Computed values

r2SCAN+rVV10 gives Sn2ZnO2Cl2 (space group C2/m, #12) an electron band mass of 0.46 m₀. r²SCAN predicts that Ag2TiS3 (space group Cmc21, #36) has an electron band mass of 0.93 m₀. r²SCAN predicts that B4PAsSb2 (space group R3m, #160) has an electron band mass of 0.31 m₀. LDA gives calcium indate (space group P21/m, #11) an electron band mass of 0.30 m₀. PBEsol+U+SOC gives BaMnWO6 (space group P312, #149) (remark: doubtful) an electron band mass of 2.88 m₀. r2SCAN+rVV10 predicts that TlBr2I (space group C2/m, #12) has an electron band mass of 0.47 m₀. vdW-DF2 gives rock-salt cesium fluoride (space group Fm-3m, #225) (+0.75% biaxial strain in the (001) plane) an electron band mass of 0.41 m₀. r²SCAN gives Li2HfBr2I4 (space group C2/m, #12) (remark: doubtful) an electron band mass of 1.19 m₀. r2SCAN+rVV10 predicts that Al4Se5S (space group P1, #1) has an electron band mass of 0.25 m₀. PBEsol gives Sr6S5Se (space group C2/m, #12) (remark: doubtful) an electron band mass of 0.40 m₀. PBEsol predicts that AgCd2InSe4 (space group I-42m) (remark: doubtful: the gap is so narrow that the bands may be inverted) has an electron band mass of 0.03 m₀. MGGAC predicts that Sc2SrSnO6 (space group R3, #146) has an electron band mass of 0.54 m₀. LDA predicts that Y2Se2Te (space group Immm, #71) has an electron band mass of 0.33 m₀. r²SCAN predicts that In3Ga2P5 (space group I-4m2, #119) has an electron band mass of 0.10 m₀. r²SCAN gives Au2CdGeSe2S2 (space group P1) an electron band mass of 0.52 m₀. r²SCAN gives LuCuOTe (space group P4/nmm) an electron band mass of 1.04 m₀. BLYP predicts that RbLiSnCl6 (space group P312) has an electron band mass of 1.02 m₀. LDA predicts that Bi2Br4ICl (space group Cm) has an electron band mass of 0.59 m₀. r²SCAN predicts that Sn2GeSTe2 (space group P3m1, #156) has an electron band mass of 0.24 m₀. SG4 gives Be2SnSiP4 (space group I-4) an electron band mass of 0.32 m₀. PBEsol gives Cd2Zn4S5Se (space group R3m, #160) an electron band mass of 0.13 m₀. r²SCAN gives Sr3Sc2O5Te (space group P4/mmm, #123) an electron band mass of 0.48 m₀. HSE06 predicts that Ba2Ga2O5 (space group Imma) has an electron band mass of 0.26 m₀. r²SCAN predicts that YAlP2 (space group P3m1) has an electron band mass of 0.57 m₀. TASK gives Ag6TeO6 (space group R-3) an electron band mass of 0.52 m₀. LDA gives Ga2TeSe (space group R3m, #160) an electron band mass of 0.12 m₀. r²SCAN predicts that CsNaH4N2 (space group Pm, #6) has an electron band mass of 0.48 m₀. r2SCAN+D3(BJ) gives InGaSSe (space group Cm) an electron band mass of 0.28 m₀. r²SCAN gives Na4ZnAs2 (space group R-3m) an electron band mass of 0.19 m₀. LDA gives HgHfCl6 (space group R-3, #148) an electron band mass of 0.76 m₀. PBEsol predicts that K2NaP (space group F-43m, #216) has an electron band mass of 0.14 m₀. PBEsol gives HfZr3O8 (space group P1, #1) an electron band mass of 1.39 m₀.